First-principles data

crystal  space group  functional  result
monoclinic AlPSe  C2/m  r2SCAN+rVV10  bulk/shear modulus ratio 1.53; longitudinal sound velocity v_L 3.66 km/s; v_t 2.16 km/s; mean sound speed 2.40 km/s; θ_D 248 K; κ_min 0.54 W/m·K
MnGa2O4  C2/m  r2SCAN+U  formation energy from the elements -2.07 eV/atom
tetragonal AlWFe2  P4/mmm  r2SCAN meta-GGA  average QTAIM atomic volume of Fe 14.3 Å³; average QTAIM atomic volume of W 15.6 Å³; average QTAIM atomic volume of Al 7.8 Å³
tetragonal AlZnPt6  P4/mmm  r2SCAN meta-GGA  450 nm reflectance 65 %; 550 nm reflectance 63 %; 633 nm reflectance 57 %; 650 nm reflectance 56 %
hexagonal AlInCa  P-6m2  r2SCAN meta-GGA  Ca 3d PDOS at E_F (states/eV/Ca atom) 0.45; In 5s PDOS at E_F (states/eV/In atom) 0.034; In 5p PDOS at E_F (states/eV/In atom) 0.30; Al 3p PDOS at E_F (states/eV/Al atom) 0.33
tetragonal NiTiY  P4/nmm  r2SCAN meta-GGA  stiffness coefficient c11 140 GPa; stiffness coefficient c12 77.2 GPa; stiffness coefficient c13 66.4 GPa; stiffness coefficient c33 141 GPa; stiffness coefficient c44 33.5 GPa; stiffness coefficient c66 35.6 GPa
hexagonal CuNi  P6_3/mmc  r2SCAN meta-GGA  mean net atomic charge of Ni from Bader analysis -0.05 e; mean net atomic charge of Cu from Bader analysis 0.05 e
rhombohedral Bi2ZnRb4  R-3m  r2SCAN+rVV10  electron effective mass m_n* (density of states) 0.22 m0; N_c at 300 K 2.5e+18 cm^-3; gap to the next-higher conduction band 1.66 eV; hole mass 3.0 m0; effective hole mass for density of states calculations 9.5 m0; valence band effective density of states N_v at 300 K 7.3e+20 cm^-3
trigonal PaTlRbCl6  P-31c  r2SCAN+rVV10  net spin moment 0.11 μ_B/atom
rhombohedral Co7Y3B2  R-3m  r2SCAN meta-GGA  net spin moment 0.00 μ_B/atom
cubic CaSrCs2I6  Fm-3m  r2SCAN with spin–orbit coupling  VB spin splitting 0.00 meV; valence-band spin-splitting constant 0.00 eV Å; spin-splitting energy ΔE (CB) 0.00 meV; spin-splitting strength α in the conduction band 0.00 eV Å
orthorhombic AlNiY  Pnma  r2SCAN meta-GGA  resistivity–mean free path product along the worst axis 25.0 ×10⁻¹⁶ Ω m²